crystal	space group	case	measured	functional	remark	result
tetragonal beta-Bi₂O₃	-	uniaxial strain ∥ [110]: +1%	unstrained Bi2O3 (β, P-421c): a = 7.743, c = 5.631 Å, density 9.17 g/cm³ (metastable phase)	DFT-HSE06	-	lattice parameter a 7.925 angstrom; c lattice constant 5.657 angstrom; mass density 8.713 g/cc; average nearest-neighbour interatomic distance 2.102 angstrom; minimum first-shell distance around O 2.099 angstrom; maximum first-shell bond length around oxygen 2.364 angstrom
Sr₂NaAuO₄	P4/mmm	-	-	RPA@r²SCAN	-	E_f -2.0 eV atom⁻¹
InAl5As4P2	P3m1	at 2 GPa	-	DFT-r2SCAN	-	cell volume per atom 22 A^3/atom
Fe₃GaN	Cmcm	+1% (001) biaxial strain	-	DFT-r2SCAN	-	lattice parameter a 2.842 angstrom; cell length b 10.14 angstrom; c lattice constant 7.641 angstrom; mass density 7.581 g/cc; average nearest-neighbour interatomic distance 2.047 angstrom; minimum first-shell distance around Ga 2.480 angstrom
K₃NbO₄	I4̄2m	-	-	SevenNet-l3i5 (machine-learned potential)	-	lowest ω_opt(Γ) (< 0 if imaginary) 84.78 cm^-1
Ba3ZrHf2O9	P4/mmm	at 3 GPa	-	DFT-HSE06	-	calculated lowest direct band-gap energy E_dir 5.120 eV
α-N	Pa3̄	at 2 GPa	N2 (cubic, Pa-3) at ambient pressure: a = 5.66 Å (cryogenic solid); N2 (solid, Pa-3) at ambient pressure: density 1.026 g/cm³ (solid at low temperature)	HSE06+D3	doubtful: the pseudopotential, basis or grid may have caused an error	lattice parameter a 5.140 angstrom; mass density 1.371 g/cc; volume strain εV -20.43 %
C₁₀H₁₈Br₂Sb₄Te₂Sn	P1̄	-	-	DFT (LDA)	-	calculated lowest direct band-gap energy E_dir 1.168 eV
Cd₃BeSSe₃	P3m1	-	-	DFT-PBEsol	-	calculated lowest direct band-gap energy E_dir 0.753 eV
Na₂LaRuO₆	Fm3̄m	-	-	MACE-MPA-0 (machine-learned potential)	-	lowest ω_opt(Γ) (< 0 if imaginary) -137.7 cm^-1
IrAu₇	Fm3̄m	-	-	DFT-r2SCAN	-	E_f 0.2 eV atom⁻¹
NbZn₂Tl	P4/mmm	-	-	DFT-HSE06	-	electronic DOS in a window of about ±0.2 eV centered on the Fermi energy 0.185 states/eV per atom; avg. Fermi velocity vF 8.818 10⁵ m/s